According to r²SCAN, In₈CoSc₂ (space group #123) has a B_0 of 74 GPa.
According to r²SCAN, BaLaB12 (space group P4/mmm) has an optical reflectivity R at 450 nm of 29 %, an optical reflectivity R at 550 nm of 27 %, an optical reflectivity R at 633 nm of 19 % and an optical reflectivity R at 650 nm of 17 %.
At the HSE level, CrMg₂I₆ (space group #12) shows a computed minimum direct band gap of 2.46 eV and a computed band gap with SOC of 2.35 eV.
According to HSE, CsGaBr4 (space group Pnma) has a computed bandgap of 4.74 eV.
At the r²SCAN+rVV10 level, Bi₂CoY₆ (space group #44) shows a total magnetic moment per atom of 0.42 μB/atom.
At the r²SCAN+rVV10 level, C₁₀H₈Cu₂N₈ (space group #14) shows an electron effective mass m_n* (density of states) of 2.8 m₀, a CB effective density of states at 300 K of 1.2e+20 per cm³, a ΔE to next CB of 0.21 eV, a hole effective mass of 9.4 m₀, a density of states effective mass of holes of 10 m₀ and a VB effective density of states at 300 K of 7.9e+20 per cm³.
According to r²SCAN, Rh₅VHf₆ (space group #59) has a PDOS(E_F) of hafnium 5d orbitals per eV per atom of Hf of 0.47, a PDOS(E_F) of vanadium 3d orbitals per eV per atom of V of 0.42 and a PDOS(E_F) of rhodium 4d orbitals per eV per atom of Rh of 0.30.
According to r²SCAN, AuAg₂Cu (space group #139) has an elastic tensor component C11 of 160 GPa, an elastic tensor component C12 of 101 GPa, an elastic tensor component C13 of 117 GPa, an elastic tensor component C33 of 140 GPa, an elastic tensor component C44 of 51.6 GPa and an elastic tensor component C66 of 38.4 GPa.
According to r²SCAN, Al₆RhFe₅ (space group #65) has a free-carrier plasma frequency of 2.66 eV, a Fermi velocity v_F (rms) of 3.33 ×10⁵ m/s, a ρ_0 × λ of 27.5 ×10⁻¹⁶ Ω m², a minimum plasma frequency of 2.30 eV, a largest intraband plasma frequency of 2.91 eV and a ρ × λ (best axis) of 22.7 ×10⁻¹⁶ Ω m².
According to r²SCAN, Na2InO2F (space group Pmmn) has an electron occupation of the 2p subshell per fluorine atom of 5.8 and a F 2p-band center vs. VBM (occupied states) of -2.98 eV.
According to r²SCAN+rVV10, Ba2HgSbP (space group P21/m) has an electron effective mass of 0.57 m₀.
At the r²SCAN level, InAg₂La₂ (space group #65) shows a CIELAB lightness L* of 81, an a* value of -4, a CIELAB b* of 7 and a chroma in the CIE L*a*b* colour space of 8.
According to r²SCAN+rVV10, C7H11NO8Sr (space group P-1) has a dE_g/dP of -26.5 meV/GPa, a computed volume deformation potential of the band gap a_V of 0.73 eV, a computed direct-gap volume deformation potential a_V of 0.65 eV and a bulk modulus of 27.6 GPa.
At the r²SCAN level, GaAgPd₅ (space group #123) shows a d_NN(Pd–Ga) of 2.49 Å, a d_NN(Pd–Ag) of 2.82 Å and a nearest-neighbour Pd–Pd distance of 2.82 Å.
According to r²SCAN, Ga₂AgMg₃Y₃ (space group #189) has a CIELAB lightness L* of 82, an a* value of -7, a CIELAB b* of 4 and a chroma in the CIE L*a*b* colour space of 8.
According to r²SCAN, Rh₃LiRb₂F₁₂ (space group #166) has an atomic volume of 15.0 Å³ per atom.